Q: What does r2SCAN + spin-orbit coupling give for orthorhombic Ca₂MgAsP (Cmc2₁, orthorhombic)?
A: The Seebeck coefficient along a at zero doping and T = 900 K is -624 uV/K, the thermopower S (undoped, b direction, 900 K) is -27 uV/K and the undoped thermopower at 900 K with ∇T along c is -205 uV/K.